First-principles data

- MgBeGe2P4 in I-4: HSE calculated Eg (direct) 2.018 eV, harmonic mean of the directional hole effective masses 0.321 m_e